DFT results

Calculations on Mn₃Co₄Ga [Imm2] with r2SCAN yield a net moment of 1.3 μB/atom.